CaLu₂Te₂Br₄ [C2/m, #12] was studied in r²SCAN+rVV10, where its mh* along the heaviest direction equals 21.51 mₑ, its energy separation to the next band at the valence band maximum equals 0.57 eV, its smallest splitting between the lowest and next conduction bands near the conduction band minimum equals 0.34 eV, its minimum splitting between the top two valence bands near the VBM equals 0.36 eV, its minimum in-plane hole mass mh* equals 0.24 mₑ and its hole mass anisotropy ratio m*_max/m*_min in the layer plane equals 9.9.
Within r²SCAN, Zr₃Mo₃SiP₂ [P-62m, #189] is found to have a density of 7.40 g/cm³, a decomposition energy (negative if stable) of 13 meV atom⁻¹, a cohesive energy of 6.00 eV atom⁻¹ and a total density of states (TDOS) at EF of 0.54 per eV per atom.
Within at 0 K, PBEsol, KGeF₃ [R3c, #161] is found to have a largest component of the clamped Pockels tensor of 3.38 pm/V, a largest n³r at constant strain of 12.3 pm/V and a largest clamped electro-optic figure of merit n³r/ε with ε along the field of 2.20 pm/V.
HoCuSnCl₆ [P3, #143] was studied in HSE (remark: 4f levels left out), where its calculated band gap Eg equals 3.95 eV.
Within r²SCAN, SmCuO₃ [R-3c, #167] is found to have a density of 7.94 g/cm³ and a decomposition energy (negative if stable) of 22 meV atom⁻¹.
K₂Ge₂O₅ [Cc, #9] (gap: G0W0) was studied in G0W0 from r²SCAN, where its calculated Eg^dir (G0W0, no excitonic effects) equals 6.04 eV.
LiCuSn₂ [P-3m1, #164] was studied in r²SCAN, where its net magnetic moment μ equals 0.00 μB per atom.
Within HSE, K₃Cu₃As₂ [R-3m, #166] is found to have a calculated band gap Eg of 2.05 eV.